Calculated properties

[r2SCAN] As2Sc5Te2 (space group Cmce): d ln μ/d ln V of the magnetic moment μ = 4.22, bulk modulus −V(∂P/∂V) = 70.5 GPa
[r2SCAN] AgAs2CdLa (space group P3m1): me* = 0.25 mₑ
[r2SCAN] Pd12Sn3Te (space group P4/mmm): imaginary dielectric function ε2 (interband only) at 3 eV = 11, imaginary dielectric function ε2 (interband only) at 5 eV = 6.0
[r2SCAN] B2Co2Tb (space group I4/mmm) (remark: metallic, and in good metals electrons carry most of the heat): Pugh ratio (K/G) = 1.38, longitudinal elastic wave velocity (vl) = 6.05 km/s, vt = 3.67 km/s, average sound velocity = 4.06 km/s, T_Debye = 531 K, minimum lattice thermal conductivity = 1.4 W/m-K